| formula | space group | system | functional | electron band mass [m_0] |
|---|---|---|---|---|
| Ga2In2P2SbAs | Pm, monoclinic | - | r²SCAN | 0.06 |
| BiSbTe3 | R3m | sheet, 3 layers | r2SCAN+D4 | 0.14 |
| ZnMgSiO4 | Imma, orthorhombic | - | PBE+D3 | 0.32 |
| MoSSe | - | 2D sheet | r²SCAN | 0.48 |
| scandium niobate | Pc, monoclinic | - | PBEsol | 1.61 |
| ScAlGa6O12 | P1 | - | LDA | 0.28 |
| ordered HfS0.5Se1.5 | Pm, monoclinic | 2D sheet, 2L | rev-vdW-DF2 | 0.34 |
| ordered Mg0.2Cd0.8Se | Cm, monoclinic | - | LDA | 0.08 |